Simulation summary

formula; symmetry; theory; remark; E_form [eV/atom]
Ta3Ru; Fm-3m; r²SCAN; -; -0.23
ordered TaMo0.5W0.5SiC3; Cm; r²SCAN; -; 0.12
CaLaAuZn; F-43m; r²SCAN+SOC; -; -0.60
ZrCoGa2; Cmcm; HSE; doubtful: it includes the strain energy of another functional's geometry; -0.44
Y3RuAl3Sn2; P-62m; vdW-DF2; doubtful: it includes the strain energy of another functional's geometry; -0.57
Sc3Ir2Ga4; C2/m; GGA-PBEsol; -; -0.81
Au2Sn2Sb; Cmc2_1; GGA-PBEsol; -; -0.07
Zn3Cd2S3Se2; Immm; MS-B86bl; doubtful: it includes the strain energy of another functional's geometry; -0.34